First-principles data

Within DFT-r2SCAN, Mg4Cu8Si4S4SbTe11 in Cm is found to have a lattice constant a of 13.96 Å, a lattice constant b of 16.86 Å and a lattice constant c of 8.427 Å.